| Crystal | Symmetry | Case | Method | Lowest zone-center optical phonon frequency (negative if imaginary) [cm-1] |
|---|---|---|---|---|
| tin germanide (SnGe5) | #156 | external pressure of 6 GPa | DFT (LDA) | 43.85 |
| SrMgS2O8 | #148 | - | DFT-HSE06 | 83.99 |
| Sc6As2PSe3 | #12 | uniaxially strained by -1.2% along [100] | DFT-r2SCAN | 98.25 |
| CaB2Se4 | #66 | - | SevenNet-0 (machine-learned potential) | 40.11 |
| Pb6SSe5 | C2/m | - | DFT-PBEsol | 38.58 |
| YZrAl | P4/nmm | - | MACE-MPA-0 (machine-learned potential) | 73.29 |
| MgRuIrGa intermetallic | #216 | - | DFT-HSE06 | 130.7 |
| Nb3Mo4 intermetallic | #166 | - | PET-OMAD-S (machine-learned potential) | 152.0 |